clean Ru(0001) surface, surface Ru atom (bonded to H and 9 Ru; level with the adsorbate-free surface's top heavy atom) beside reacted RuCpEt(CO)2 (split into C8H10ORu (on Ru) and CO (on Ru)), areal coverage of 0.99 per square nanometer
functional: r2SCAN ΔSCF on r2SCAN+rVV10 geometries
remark: its lab check passed, but had no case like this; other products may be lower
core-level Ru 3d5/2 binding energy (from the Fermi level, calibrated to one measured line): 279.69 eV
core-level Ru 3d5/2 binding-energy shift (relative to the substrate's own line): -0.31 eV
initial-state part of the Ru 3d5/2 shift (relative to the substrate's own line): -0.26 eV
final-state (screening) part of the Ru 3d5/2 shift (relative to the substrate's own line): -0.05 eV